First-principles data

Q: What does r2SCAN give for BaSrCd2F8 in Cm (remark: doubtful: the cell and its end members may not have kept one structure)?
A: The energy of mixing from BaCdF4 and SrCdF4 in the Cmc21 structure is 3.902 meV/atom.